DFT-r2SCAN predicts that YAlO3 [#63] has a mean atoms-in-molecules (AIM) charge on Y of 2.30 e, a mean atoms-in-molecules (AIM) charge on Al of 2.55 e and a mean atoms-in-molecules (AIM) charge on O of -1.62 e. DFT-r2SCAN predicts that K3EuGe2O7 [#194] has an electron effective mass mn* (density of states) of 3.1 m_0, an effective density of states in the conduction band at 300 K of 1.4e+20 cm^-3, a CB1–CB2 separation within the CBM spin channel of 0.00 eV, an energy of the opposite-spin conduction band minimum above the CBM of 2.69 eV, a hole effective mass mh* of 19 m_0 and a hole DOS effective mass of 16 m_0. DFT-r2SCAN predicts that Sr3Ce2ZrN6 [C2/m] has a main component Vzz of the EFG tensor at Ce of 18.6 ×10²¹ V/m², a Ce quadrupolar asymmetry parameter ηQ of 0.01, a main component Vzz of the EFG tensor at Zr of 3.36 ×10²¹ V/m², a Zr quadrupolar asymmetry parameter ηQ of 0.05, an absolute value of the nuclear quadrupole coupling constant of zirconium of 14.3 MHz and a highest Zr NQR frequency of 4.29 MHz. DFT-r2SCAN predicts that Ba3Mg2In4 [#12] has an elastic modulus c44 of 20.6 GPa, an elastic modulus c55 of 10.6 GPa, an elastic modulus c66 of 21.3 GPa, an elastic modulus c15 of -1.4 GPa, an elastic modulus c25 of 1.1 GPa and an elastic modulus c35 of -4.6 GPa.